WC predicts that Cu3Te2 (P4mm) has an atomic volume of 18.9 Å3/atom.